Relaxed structures from a DFT study of an O vacancy holding one H in amorphous SnO2

They can include metastable forms and reference structures, such as a clean host or a free molecule. Learned potentials proposed many of the starting structures, and made any amorphous part.

A periodic cell (HO103Sn52, charge +1), relaxed in r2SCAN:
156
Lattice="12.5653 0 0 0 12.5653 0 0 0 12.5653" pbc="T T T"
O 0.177 0.92 0.124
O 7.46 5.601 0.081
Sn 4.58 8.232 0.137
O 9.088 8.157 0.139
O 12.103 8.302 0.124
O 10.91 10.572 0.137
O 6.507 8.891 0.193
Sn 8.31 2.353 0.342
Sn 2.112 1.398 0.351
Sn 1.101 7.062 0.502
O 1.974 3.392 0.712
O 9.942 0.799 0.935
O 4.037 10.07 0.995
O 8.313 10.945 1.012
Sn 0.188 10.148 1.074
Sn 10.6 4.671 1.272
O 2.472 5.763 1.49
O 12.424 5.708 1.576
O 5.263 12.388 1.555
O 7.305 1.416 1.725
Sn 7.896 8.91 1.654
O 11.878 3.212 1.757
O 8.745 3.815 1.769
O 1.346 8.606 1.849
Sn 11.63 1.194 1.897
O 5.622 4.814 1.884
O 2.787 1.212 2.144
Sn 7.548 5.363 2.208
O 4.257 7.843 2.189
Sn 1.133 4.358 2.289
O 1.797 11.099 2.298
Sn 7.259 12.117 2.28
O 9.706 6.089 2.443
Sn 4.153 5.908 2.63
Sn 3.047 9.493 2.649
O 11.755 11.186 2.571
O 7.196 7.282 2.743
O 9.632 8.985 2.763
O 6.81 10.159 2.906
Sn 4.513 0.898 3.101
Sn 1.285 0.11 3.487
O 8.942 12.03 3.496
O 10.849 1.694 3.733
O 1.036 3.085 3.765
Sn 10.386 7.374 3.82
Sn 10.32 10.607 3.802
O 5.097 2.565 3.949
H 10.838 2.714 3.899
O 2.527 5.485 4.009
O 12.291 7.032 3.97
O 6.157 12.543 4.042
O 4.111 10.412 4.234
O 8.195 2.322 4.311
O 7.801 5.069 4.264
O 2.369 8.6 4.364
O 3.068 0.422 4.458
O 5.082 5.713 4.497
O 10.888 4.03 4.68
Sn 6.132 10.179 4.782
Sn 9.406 0.85 4.907
Sn 6.868 6.648 5.102
Sn 1.325 7.035 5.122
O 10.766 9.138 5.084
O 0.991 11.211 5.075
O 8.927 7.245 5.248
Sn 6.426 1.786 5.295
O 10.778 11.97 5.319
O 5.993 8.336 5.431
Sn 0.196 3.379 5.524
Sn 9.006 3.913 5.482
O 8.104 10.23 5.649
Sn 3.711 4.815 5.682
Sn 2.619 10.153 5.729
O 0.853 1.211 5.834
O 2.505 3.258 6.065
O 0.536 5.391 6.08
O 7.896 0.504 6.236
Sn 3.025 1.253 6.346
O 7.122 3.394 6.319
O 9.963 2.227 6.368
O 2.935 6.539 6.4
O 4.972 1.393 6.536
Sn 9.322 8.805 6.527
O 5.851 11.128 6.513
Sn 12.406 12.17 6.493
O 1.263 8.62 6.614
O 6.503 6.074 7.033
O 3.038 11.807 6.961
O 3.822 9.331 7.162
O 9.023 4.849 7.316
O 4.631 4.43 7.412
O 12.417 3.246 7.451
O 10.92 7.731 7.466
Sn 7.66 11.49 7.453
O 12.088 10.568 7.616
O 8.296 7.689 7.945
O 9.279 10.257 7.907
O 11.276 0.374 7.974
Sn 2.855 7.737 8.022
Sn 6.893 4.15 8.119
Sn 0.499 4.997 8.091
Sn 4.695 10.939 8.132
Sn 9.664 1.69 8.236
Sn 12.548 8.704 8.273
O 3.036 1.704 8.402
Sn 9.751 6.364 8.497
O 1.01 6.882 8.51
Sn 6.33 7.362 8.627
O 6.278 9.597 8.831
O 6.235 12.28 8.765
O 8.877 12.503 8.812
O 8.006 2.532 8.948
Sn 3.81 3.494 8.926
Sn 10.619 11.271 9.049
O 5.638 2.789 9.13
O 11.408 5.342 9.126
O 4.403 7.299 9.101
O 2.019 4.364 9.22
O 1.807 9.105 9.195
O 6.365 5.402 9.624
O 3.364 11.228 9.602
O 0.934 0.273 9.708
O 10.754 2.445 9.678
O 11.579 9.629 9.851
Sn 2.892 0.538 10.041
O 8.957 5.146 10
Sn 6.638 1.317 10.138
O 9.977 7.552 10.233
O 7.176 7.709 10.483
Sn 12.214 1.375 10.667
Sn 10.718 4.226 10.685
O 10.849 12.424 10.72
Sn 6.986 9.682 10.823
O 9.001 10.329 10.808
O 4.836 0.759 10.918
O 3.969 4.178 10.877
Sn 2.459 9.773 10.93
O 2.318 2.173 11.082
O 0.005 3.375 11.084
O 4.531 9.676 11.159
Sn 1.922 4.211 11.34
O 8.212 0.891 11.441
O 1.013 5.901 11.482
Sn 8.683 6.594 11.464
Sn 10.613 8.965 11.522
O 6.563 11.443 11.547
Sn 5.799 4.848 11.57
O 6.733 3.044 11.718
O 0.982 10.575 11.88
O 2.614 8.09 12.049
O 10.486 5.71 12.127
O 2.88 12.306 12.064
O 10.027 3.176 12.244
Sn 9.436 11.905 12.152
O 4.767 6.339 12.298
Sn 4.764 11.615 12.325

A periodic cell (HO103Sn52, charge +1), relaxed in HSE06:
156
Lattice="12.5653 0 0 0 12.5653 0 0 0 12.5653" pbc="T T T"
O 0.188 0.946 0.116
O 7.452 5.611 0.071
O 9.093 8.163 0.13
O 12.12 8.299 0.097
O 10.914 10.563 0.122
Sn 4.573 8.234 0.157
O 6.503 8.891 0.183
Sn 2.123 1.385 0.328
Sn 8.292 2.366 0.318
Sn 1.107 7.051 0.515
O 1.961 3.373 0.69
O 9.986 0.785 0.908
O 4.068 10.061 1.046
O 8.31 10.95 1
Sn 0.177 10.113 1.08
Sn 10.576 4.684 1.281
O 2.46 5.737 1.543
O 5.291 12.406 1.525
O 12.412 5.712 1.575
Sn 7.902 8.915 1.64
O 7.373 1.397 1.719
O 11.857 3.223 1.742
O 8.717 3.847 1.739
Sn 11.64 1.212 1.887
O 5.602 4.878 1.913
O 1.335 8.588 1.859
O 2.789 1.167 2.112
Sn 1.1 4.337 2.237
Sn 7.53 5.383 2.208
O 4.226 7.822 2.198
O 1.796 11.067 2.304
Sn 7.267 12.111 2.278
O 9.718 6.082 2.473
O 11.768 11.119 2.58
Sn 4.127 5.912 2.7
O 7.225 7.296 2.702
Sn 3.037 9.476 2.662
O 9.629 8.988 2.767
O 6.833 10.16 2.908
Sn 4.508 0.861 3.085
Sn 1.285 0.073 3.461
O 8.953 12.024 3.494
O 10.842 1.695 3.713
O 1.032 3.143 3.758
Sn 10.365 7.388 3.833
Sn 10.321 10.604 3.803
O 5.14 2.523 3.865
H 10.851 2.704 3.915
O 12.258 7.05 4.031
O 6.15 12.521 4.021
O 2.543 5.552 4.074
O 4.113 10.389 4.244
O 8.208 2.338 4.314
O 7.813 5.086 4.269
O 3.05 0.434 4.434
O 2.339 8.626 4.381
O 5.086 5.684 4.544
O 10.896 3.998 4.716
Sn 6.136 10.166 4.773
Sn 9.407 0.857 4.89
Sn 6.869 6.622 5.146
Sn 1.317 7.057 5.141
O 10.725 9.151 5.095
O 1.005 11.234 5.087
Sn 6.426 1.8 5.252
O 8.916 7.255 5.259
O 10.784 11.986 5.305
O 5.998 8.317 5.374
Sn 0.226 3.407 5.528
Sn 9.009 3.91 5.492
Sn 3.682 4.861 5.731
Sn 2.627 10.167 5.738
O 8.092 10.221 5.659
O 0.865 1.223 5.861
O 2.518 3.264 6.039
O 0.563 5.403 6.099
O 7.875 0.494 6.175
Sn 3.023 1.254 6.329
O 7.119 3.394 6.313
O 9.927 2.212 6.378
O 2.922 6.577 6.437
O 4.964 1.414 6.472
Sn 9.304 8.804 6.541
O 5.86 11.078 6.524
Sn 12.401 12.189 6.482
O 1.254 8.638 6.628
O 3.074 11.815 6.94
O 6.5 6.075 7.063
O 3.797 9.339 7.182
O 9.013 4.86 7.314
O 12.425 3.274 7.439
O 4.613 4.432 7.431
Sn 7.667 11.512 7.411
O 10.904 7.745 7.487
O 12.09 10.588 7.612
O 9.259 10.266 7.906
O 11.288 0.382 7.973
O 8.29 7.681 7.953
Sn 6.889 4.137 8.113
Sn 0.497 5.01 8.102
Sn 2.841 7.757 8.051
Sn 4.71 10.921 8.142
Sn 9.677 1.699 8.244
Sn 12.538 8.72 8.266
O 3.059 1.7 8.394
Sn 9.747 6.365 8.507
O 0.993 6.896 8.511
Sn 6.325 7.351 8.659
O 6.255 12.265 8.741
O 8.889 12.513 8.763
O 8.005 2.523 8.938
Sn 3.812 3.484 8.934
O 6.238 9.562 8.882
Sn 10.615 11.28 9.024
O 5.642 2.784 9.121
O 11.4 5.33 9.126
O 4.399 7.29 9.089
O 2.016 4.354 9.214
O 1.785 9.095 9.229
O 6.383 5.39 9.62
O 3.357 11.223 9.579
O 0.953 0.296 9.736
O 10.755 2.442 9.688
O 11.557 9.638 9.831
Sn 2.914 0.531 10.029
O 8.976 5.151 10.01
Sn 6.638 1.305 10.117
O 9.989 7.542 10.247
O 7.204 7.702 10.485
Sn 12.208 1.366 10.67
Sn 10.723 4.222 10.693
O 10.838 12.423 10.7
Sn 7.014 9.668 10.829
O 8.999 10.33 10.815
O 4.853 0.734 10.884
O 3.972 4.19 10.862
Sn 2.441 9.773 10.95
O 2.369 2.171 11.08
O 0.009 3.36 11.07
O 4.473 9.699 11.201
Sn 1.928 4.189 11.324
O 8.195 0.884 11.438
O 1.048 5.877 11.515
Sn 8.694 6.59 11.472
Sn 10.617 8.968 11.512
O 6.544 11.414 11.528
Sn 5.802 4.864 11.553
O 6.719 3.059 11.722
O 0.999 10.585 11.922
O 2.909 12.305 12.048
O 10.483 5.695 12.133
O 2.605 8.1 12.084
Sn 9.444 11.902 12.15
O 10.008 3.182 12.242
O 4.782 6.371 12.236
Sn 4.768 11.587 12.328

A periodic cell (HO103Sn52, charge +1), relaxed in r2SCAN:
156
Lattice="12.5653 0 0 0 12.5653 0 0 0 12.5653" pbc="T T T"
O 7.463 5.6 0.04
O 9.093 8.175 0.104
Sn 4.584 8.255 0.096
O 12.104 8.312 0.1
O 10.93 10.579 0.141
O 0.169 0.964 0.195
O 6.519 8.906 0.167
Sn 8.315 2.376 0.328
Sn 2.11 1.424 0.369
Sn 1.094 7.072 0.458
O 1.95 3.423 0.711
O 9.994 0.841 1.003
O 4.046 10.081 0.98
O 8.348 10.958 0.989
Sn 0.189 10.146 1.089
Sn 10.597 4.69 1.246
O 2.466 5.792 1.417
O 12.43 5.717 1.546
O 5.294 12.386 1.524
Sn 7.915 8.909 1.638
O 7.316 1.427 1.709
O 8.737 3.83 1.744
O 11.879 3.269 1.838
O 5.613 4.776 1.832
O 1.367 8.606 1.815
Sn 11.646 1.272 2.052
O 4.272 7.856 2.138
O 2.766 1.284 2.177
Sn 7.527 5.385 2.153
Sn 1.162 4.408 2.311
O 9.652 6.135 2.347
O 1.826 11.101 2.273
Sn 7.313 12.13 2.258
Sn 4.157 5.918 2.52
Sn 3.057 9.476 2.63
O 11.781 11.09 2.639
O 7.147 7.3 2.695
O 9.602 8.945 2.803
O 6.849 10.18 2.865
Sn 4.518 0.864 3.049
O 9.021 12.106 3.458
Sn 1.29 0.012 3.554
O 12.297 7.126 3.848
Sn 10.29 10.567 3.843
O 5.176 2.495 3.886
O 0.951 3.274 3.936
O 2.564 5.442 3.918
Sn 10.359 7.269 3.85
O 11.096 1.858 4.016
O 6.188 12.472 4.037
O 7.636 5.113 4.198
O 4.122 10.362 4.218
O 8.195 2.329 4.289
O 2.418 8.511 4.341
O 3.14 0.311 4.417
O 5.055 5.838 4.409
O 10.497 4.682 4.726
Sn 6.16 10.268 4.736
Sn 9.52 0.935 4.865
H 2.091 3.157 4.942
Sn 6.815 6.746 5.04
Sn 1.269 7.017 5.081
O 10.752 9.087 5.114
O 1.017 11.069 5.058
Sn 11.989 3.45 5.23
O 8.861 7.243 5.239
Sn 6.439 1.711 5.264
O 10.802 11.962 5.32
Sn 8.763 3.994 5.442
O 6.015 8.444 5.422
Sn 3.807 4.884 5.622
O 8.173 10.29 5.574
O 2.79 3.13 5.685
Sn 2.662 10.043 5.723
O 1.035 1.027 5.846
O 0.394 5.4 5.934
O 8.002 0.562 6.225
Sn 3.083 1.089 6.33
O 9.964 2.419 6.327
O 6.961 3.402 6.268
O 2.85 6.458 6.391
O 5.02 1.279 6.53
Sn 9.285 8.806 6.516
O 5.903 11.096 6.537
Sn 12.454 12.104 6.475
O 1.255 8.577 6.597
O 3.113 11.681 6.947
O 6.364 6.12 6.959
O 12.427 3.176 7.136
O 3.836 9.228 7.186
O 8.821 4.854 7.34
O 4.556 4.38 7.381
Sn 7.701 11.542 7.419
O 10.876 7.709 7.455
O 12.077 10.536 7.614
O 11.272 0.37 7.9
Sn 0.467 4.911 7.896
O 8.254 7.67 7.919
O 9.243 10.249 7.917
Sn 2.814 7.659 8.034
Sn 6.871 4.139 8.103
Sn 4.72 10.862 8.146
Sn 9.7 1.717 8.185
Sn 12.519 8.655 8.252
O 3.038 1.668 8.355
Sn 9.71 6.344 8.474
O 0.957 6.8 8.451
Sn 6.286 7.354 8.609
O 6.275 12.245 8.769
O 8.912 12.534 8.795
O 7.998 2.505 8.888
Sn 3.776 3.466 8.922
O 6.236 9.543 8.86
O 11.361 5.219 8.964
Sn 10.619 11.28 9.029
O 5.623 2.792 9.129
O 1.928 4.266 9.131
O 4.361 7.226 9.119
O 1.767 9.033 9.196
O 10.796 2.444 9.641
O 6.363 5.404 9.595
O 3.326 11.22 9.571
O 0.922 0.302 9.737
O 11.579 9.635 9.833
Sn 2.885 0.536 10.041
O 8.961 5.135 9.999
Sn 6.655 1.298 10.115
O 10.003 7.539 10.204
O 7.189 7.7 10.462
Sn 10.731 4.232 10.649
Sn 12.206 1.378 10.736
O 10.861 12.43 10.717
O 3.929 4.246 10.822
Sn 7.033 9.681 10.815
O 9.03 10.353 10.802
O 4.841 0.745 10.878
Sn 2.433 9.77 10.904
O 2.344 2.196 11.085
O 12.556 3.378 11.115
O 4.507 9.699 11.134
Sn 1.885 4.225 11.305
O 8.24 0.898 11.449
O 0.992 5.923 11.422
Sn 8.698 6.601 11.442
Sn 5.79 4.853 11.541
Sn 10.621 8.981 11.5
O 6.57 11.443 11.521
O 6.73 3.047 11.689
O 0.991 10.59 11.891
O 2.619 8.085 12.011
O 10.507 5.715 12.091
O 2.891 12.342 12.072
O 10.045 3.181 12.223
Sn 9.49 11.936 12.181
O 4.789 6.345 12.322
Sn 4.768 11.606 12.299

A periodic cell (HO103Sn52, charge +1), relaxed in HSE06:
156
Lattice="12.5653 0 0 0 12.5653 0 0 0 12.5653" pbc="T T T"
O 7.444 5.621 0.033
O 9.097 8.178 0.099
Sn 4.579 8.252 0.115
O 12.121 8.312 0.067
O 10.932 10.572 0.123
O 0.18 0.985 0.192
O 6.517 8.901 0.158
Sn 2.119 1.414 0.349
Sn 8.281 2.395 0.302
Sn 1.097 7.063 0.469
O 1.932 3.409 0.684
O 10.036 0.819 0.99
O 4.08 10.071 1.026
O 8.344 10.967 0.98
Sn 0.182 10.121 1.08
Sn 10.559 4.699 1.25
O 12.402 5.721 1.531
O 2.44 5.771 1.49
O 5.323 12.399 1.506
Sn 7.919 8.918 1.627
O 7.377 1.411 1.706
O 8.697 3.864 1.711
O 11.844 3.273 1.82
O 1.352 8.595 1.822
O 5.579 4.854 1.858
Sn 11.653 1.278 2.049
O 2.781 1.252 2.141
O 4.239 7.835 2.143
Sn 1.106 4.383 2.245
Sn 7.499 5.41 2.155
O 1.826 11.074 2.272
Sn 7.327 12.128 2.265
O 9.658 6.131 2.372
Sn 4.12 5.928 2.612
Sn 3.046 9.463 2.638
O 11.796 11.055 2.63
O 7.174 7.318 2.666
O 9.607 8.964 2.795
O 6.877 10.185 2.872
Sn 4.515 0.832 3.037
O 9.037 12.105 3.466
Sn 1.293 12.544 3.528
O 5.214 2.452 3.828
Sn 10.343 7.305 3.843
Sn 10.308 10.578 3.834
O 0.951 3.345 3.913
O 12.268 7.126 3.898
O 11.115 1.866 4.019
O 2.576 5.517 4.007
O 6.184 12.451 4.024
O 7.652 5.131 4.206
O 4.117 10.345 4.223
O 8.21 2.337 4.296
O 3.121 0.322 4.395
O 2.388 8.531 4.352
O 5.073 5.807 4.46
Sn 6.159 10.258 4.729
O 10.489 4.66 4.752
Sn 9.534 0.946 4.862
H 2.142 3.168 4.929
Sn 6.824 6.729 5.084
Sn 1.268 7.023 5.093
O 10.722 9.11 5.114
O 1.032 11.091 5.065
Sn 6.446 1.713 5.235
Sn 12.008 3.486 5.219
O 8.861 7.261 5.239
O 10.821 11.979 5.307
O 6.004 8.426 5.359
Sn 8.761 3.987 5.453
O 8.152 10.276 5.599
O 2.835 3.133 5.653
Sn 3.784 4.925 5.67
Sn 2.664 10.046 5.729
O 1.064 1.024 5.907
O 0.404 5.414 5.954
O 7.988 0.542 6.174
Sn 3.092 1.076 6.323
O 9.935 2.4 6.344
O 6.966 3.392 6.272
O 2.835 6.486 6.436
O 5.021 1.274 6.481
Sn 9.28 8.808 6.525
O 5.907 11.052 6.544
Sn 12.458 12.115 6.475
O 1.247 8.588 6.607
O 3.146 11.676 6.93
O 6.368 6.128 6.984
O 12.409 3.205 7.117
O 3.814 9.232 7.2
O 8.809 4.862 7.345
O 4.547 4.381 7.396
Sn 7.705 11.546 7.384
O 10.866 7.722 7.473
O 12.09 10.552 7.617
O 11.281 0.368 7.904
Sn 0.457 4.922 7.905
O 8.254 7.667 7.92
O 9.238 10.258 7.912
Sn 6.885 4.125 8.106
Sn 2.802 7.674 8.06
Sn 4.728 10.847 8.148
Sn 9.712 1.715 8.194
Sn 12.514 8.666 8.246
O 3.07 1.659 8.356
Sn 9.707 6.349 8.484
O 0.942 6.812 8.457
Sn 6.285 7.346 8.633
O 6.292 12.232 8.744
O 8.919 12.535 8.754
O 8.003 2.492 8.888
Sn 3.783 3.455 8.923
O 6.206 9.519 8.899
O 11.35 5.211 8.968
Sn 10.617 11.285 9.012
O 5.634 2.787 9.118
O 1.925 4.251 9.114
O 4.361 7.225 9.104
O 1.751 9.025 9.224
O 6.375 5.394 9.586
O 3.328 11.214 9.556
O 10.793 2.435 9.652
O 0.942 0.32 9.767
O 11.555 9.637 9.815
Sn 2.908 0.527 10.037
O 8.971 5.142 10.005
Sn 6.653 1.277 10.087
O 10.007 7.529 10.218
O 7.214 7.697 10.457
Sn 12.203 1.368 10.74
Sn 10.723 4.221 10.653
O 10.849 12.43 10.704
O 3.928 4.244 10.801
Sn 7.051 9.668 10.82
O 9.024 10.351 10.811
O 4.858 0.725 10.851
Sn 2.423 9.766 10.918
O 2.382 2.191 11.082
O 12.554 3.366 11.097
O 4.459 9.713 11.174
Sn 1.887 4.2 11.277
O 8.216 0.895 11.448
Sn 8.701 6.598 11.449
Sn 5.786 4.872 11.519
O 1.034 5.901 11.454
Sn 10.619 8.982 11.491
O 6.549 11.414 11.504
O 6.707 3.07 11.697
O 1.013 10.601 11.918
O 2.609 8.099 12.049
O 10.492 5.695 12.092
O 2.922 12.344 12.063
O 10.014 3.184 12.221
O 4.784 6.375 12.232
Sn 9.494 11.937 12.181
Sn 4.773 11.582 12.31

A periodic cell (HO103Sn52, charge +1), relaxed in r2SCAN:
156
Lattice="12.5653 0 0 0 12.5653 0 0 0 12.5653" pbc="T T T"
O 7.455 5.614 0.067
O 9.09 8.204 0.139
Sn 4.571 8.272 0.136
O 12.125 8.324 0.091
O 0.165 0.985 0.233
O 6.502 8.923 0.211
O 10.955 10.611 0.243
Sn 2.104 1.448 0.399
Sn 8.319 2.413 0.351
Sn 1.115 7.069 0.46
O 1.989 3.442 0.739
O 9.995 0.873 1.032
O 4.015 10.117 1.009
O 8.363 10.977 1.011
Sn 0.221 10.116 1.073
Sn 10.593 4.745 1.281
O 2.498 5.819 1.429
O 12.452 5.753 1.563
O 5.277 12.424 1.554
O 7.288 1.473 1.718
Sn 7.888 8.896 1.672
O 11.874 3.325 1.81
O 8.738 3.853 1.774
O 1.4 8.609 1.814
O 5.589 4.795 1.864
Sn 11.633 1.372 2.075
O 2.751 1.255 2.212
Sn 7.505 5.383 2.184
O 4.268 7.886 2.176
Sn 7.307 12.169 2.246
Sn 1.192 4.446 2.33
O 1.71 11.125 2.343
O 9.648 6.158 2.392
Sn 4.158 5.948 2.588
O 7.095 7.289 2.725
Sn 3.048 9.52 2.657
O 6.82 10.219 2.846
O 9.51 8.892 2.88
O 11.75 10.545 2.908
Sn 4.536 0.912 3.086
O 9.031 12.173 3.423
Sn 1.333 0.183 3.606
H 12.436 10.421 3.597
O 0.968 3.215 3.85
O 2.535 5.46 3.936
O 12.32 7.127 3.879
Sn 10.376 7.239 3.925
O 11.1 1.905 4.04
O 5.137 2.546 3.964
Sn 9.954 10.485 4.043
O 6.196 12.509 4.047
O 7.638 5.111 4.225
O 4.119 10.418 4.236
O 8.195 2.353 4.31
O 2.409 8.56 4.356
O 3.162 0.375 4.464
O 5.027 5.804 4.479
Sn 6.166 10.289 4.725
O 10.55 4.697 4.758
Sn 9.532 0.971 4.877
O 0.989 11.087 5.031
Sn 6.796 6.745 5.056
Sn 1.309 7.016 5.09
Sn 12.124 3.492 5.22
O 10.759 9.029 5.187
Sn 6.457 1.744 5.3
O 8.857 7.195 5.305
O 8.281 10.191 5.347
O 10.761 11.954 5.317
O 6.016 8.466 5.404
Sn 8.807 4.023 5.476
Sn 3.755 4.79 5.663
Sn 2.65 10.091 5.74
O 0.988 1.033 5.774
O 0.432 5.394 5.946
O 8.005 0.53 6.22
O 2.723 3.205 6.165
O 6.991 3.428 6.294
Sn 3.083 1.21 6.357
O 9.922 2.417 6.358
O 2.884 6.469 6.385
O 5.051 1.243 6.549
Sn 12.414 12.113 6.458
O 1.269 8.598 6.609
Sn 9.278 8.769 6.569
O 6.024 11.035 6.578
O 3.128 11.741 6.934
O 6.45 6.196 7
O 12.34 3.196 7.16
O 3.842 9.275 7.186
O 8.848 4.871 7.383
O 4.669 4.543 7.465
O 10.886 7.715 7.517
O 12.077 10.551 7.625
Sn 7.682 11.66 7.558
O 9.22 10.344 7.838
O 11.26 0.385 7.906
Sn 0.478 4.901 7.909
Sn 2.833 7.671 8.018
O 8.289 7.724 8.02
Sn 6.847 4.193 8.111
Sn 4.718 10.908 8.137
Sn 9.714 1.776 8.227
Sn 12.534 8.665 8.269
O 3.085 1.639 8.416
O 0.98 6.803 8.44
Sn 9.73 6.345 8.528
Sn 6.301 7.4 8.652
Sn 3.765 3.489 8.845
O 6.229 12.316 8.821
O 8.93 0.022 8.883
O 7.993 2.54 8.916
O 6.245 9.601 8.908
O 11.395 5.242 9.014
Sn 10.627 11.305 9.045
O 5.614 2.828 9.144
O 1.918 4.249 9.149
O 4.372 7.301 9.141
O 1.779 9.043 9.197
O 6.407 5.456 9.63
O 3.34 11.236 9.586
O 10.815 2.463 9.688
O 0.928 0.315 9.764
O 11.566 9.658 9.848
O 8.987 5.149 10.049
Sn 2.893 0.547 10.088
Sn 6.639 1.391 10.179
O 10.01 7.561 10.253
O 7.193 7.739 10.51
Sn 10.766 4.261 10.697
Sn 12.224 1.393 10.771
O 3.937 4.256 10.789
O 9.05 10.38 10.837
O 10.883 12.432 10.757
O 4.846 0.771 10.947
Sn 7.023 9.708 10.867
Sn 2.455 9.778 10.898
O 2.339 2.202 11.119
O 0.01 3.391 11.163
O 4.52 9.73 11.18
Sn 1.919 4.231 11.313
O 1.012 5.924 11.427
O 8.242 0.929 11.487
Sn 5.777 4.884 11.533
Sn 8.699 6.62 11.479
Sn 10.618 9.014 11.536
O 6.582 11.466 11.585
O 6.727 3.075 11.703
O 1.004 10.597 11.879
O 2.626 8.1 12.013
O 10.52 5.755 12.128
O 2.882 12.358 12.112
Sn 9.499 11.969 12.212
O 10.039 3.22 12.251
O 4.786 6.374 12.314
Sn 4.766 11.636 12.329

A periodic cell (HO103Sn52, charge +1), relaxed in HSE06:
156
Lattice="12.5653 0 0 0 12.5653 0 0 0 12.5653" pbc="T T T"
O 7.44 5.626 0.057
O 9.094 8.204 0.136
O 12.139 8.326 0.063
O 0.178 1.009 0.233
Sn 4.564 8.275 0.152
O 6.499 8.919 0.201
O 10.962 10.602 0.225
Sn 8.299 2.428 0.328
Sn 2.112 1.446 0.39
Sn 1.119 7.066 0.464
O 1.969 3.437 0.73
O 10.04 0.851 1.024
O 8.364 10.988 1.002
Sn 0.214 10.099 1.071
O 4.038 10.114 1.05
Sn 10.575 4.751 1.289
O 2.487 5.811 1.469
O 5.308 12.438 1.533
O 12.442 5.758 1.552
O 7.348 1.46 1.713
O 8.71 3.886 1.738
Sn 7.89 8.903 1.661
O 11.848 3.331 1.806
O 1.383 8.602 1.819
O 5.567 4.857 1.889
Sn 11.643 1.38 2.08
O 2.763 1.222 2.19
Sn 7.484 5.401 2.184
O 4.241 7.873 2.18
Sn 7.321 12.168 2.248
Sn 1.167 4.446 2.297
O 9.663 6.152 2.417
O 1.697 11.1 2.353
Sn 4.13 5.958 2.649
O 7.122 7.302 2.693
Sn 3.033 9.509 2.664
O 6.846 10.223 2.846
O 9.51 8.912 2.876
O 11.741 10.544 2.903
Sn 4.535 0.873 3.077
O 9.036 12.176 3.433
Sn 1.337 0.158 3.6
H 12.428 10.421 3.584
O 0.948 3.275 3.841
O 5.181 2.498 3.902
O 12.293 7.114 3.924
Sn 10.36 7.278 3.917
O 11.114 1.9 4.045
O 2.536 5.5 3.981
O 6.196 12.48 4.035
Sn 9.947 10.494 4.051
O 7.646 5.128 4.231
O 4.118 10.396 4.24
O 8.208 2.36 4.321
O 3.156 0.372 4.449
O 2.384 8.573 4.365
O 5.03 5.786 4.516
Sn 6.17 10.284 4.714
O 10.536 4.673 4.789
Sn 9.542 0.981 4.876
O 0.999 11.089 5.04
Sn 6.799 6.731 5.09
Sn 1.3 7.025 5.104
Sn 12.126 3.529 5.22
O 10.741 9.04 5.188
Sn 6.462 1.744 5.272
O 8.856 7.212 5.302
O 6.013 8.453 5.34
O 8.284 10.181 5.344
O 10.765 11.963 5.317
Sn 8.798 4.018 5.489
Sn 3.732 4.819 5.696
Sn 2.657 10.095 5.743
O 1.018 1.006 5.8
O 0.44 5.407 5.968
O 2.764 3.186 6.111
O 7.994 0.514 6.178
O 6.988 3.421 6.294
Sn 3.098 1.202 6.35
O 9.896 2.402 6.378
O 2.869 6.488 6.409
O 5.061 1.227 6.504
Sn 12.414 12.116 6.454
O 1.265 8.605 6.62
Sn 9.273 8.772 6.573
O 6.046 10.979 6.59
O 3.167 11.737 6.92
O 6.441 6.205 7.019
O 12.343 3.217 7.145
O 3.822 9.279 7.197
O 8.826 4.883 7.388
O 4.657 4.535 7.474
O 10.873 7.729 7.537
Sn 7.685 11.675 7.532
O 12.084 10.561 7.627
O 9.207 10.351 7.832
O 11.268 0.38 7.908
Sn 0.468 4.91 7.922
Sn 2.82 7.684 8.032
O 8.286 7.721 8.014
Sn 6.846 4.185 8.108
Sn 4.728 10.896 8.14
Sn 9.722 1.772 8.238
Sn 12.53 8.674 8.265
O 3.107 1.642 8.414
O 0.966 6.814 8.442
Sn 9.722 6.35 8.537
Sn 6.298 7.395 8.672
O 6.243 12.307 8.801
O 8.939 0.022 8.853
O 7.993 2.528 8.912
Sn 3.771 3.487 8.857
O 6.212 9.576 8.947
O 11.38 5.232 9.014
Sn 10.624 11.309 9.029
O 5.621 2.829 9.138
O 1.919 4.246 9.137
O 4.368 7.294 9.118
O 1.764 9.034 9.22
O 6.414 5.449 9.621
O 3.341 11.238 9.574
O 10.814 2.456 9.696
O 0.948 0.342 9.796
O 11.542 9.661 9.832
Sn 2.915 0.548 10.087
O 8.997 5.157 10.055
Sn 6.638 1.387 10.165
O 10.014 7.552 10.267
O 7.218 7.737 10.504
Sn 10.759 4.251 10.7
O 10.875 12.432 10.746
Sn 12.218 1.387 10.781
O 3.937 4.263 10.778
O 9.045 10.376 10.849
O 4.864 0.755 10.924
Sn 7.042 9.697 10.872
Sn 2.446 9.779 10.907
O 2.381 2.206 11.128
O 0.01 3.382 11.142
O 4.474 9.746 11.215
Sn 1.92 4.213 11.301
O 1.046 5.908 11.45
O 8.226 0.925 11.487
Sn 5.776 4.902 11.514
Sn 8.703 6.617 11.487
Sn 10.616 9.015 11.529
O 6.564 11.439 11.571
O 6.713 3.089 11.7
O 1.03 10.607 11.911
O 2.617 8.115 12.042
O 10.507 5.732 12.133
O 2.911 12.37 12.107
O 10.022 3.214 12.246
O 4.795 6.405 12.248
Sn 9.507 11.97 12.214
Sn 4.769 11.619 12.335
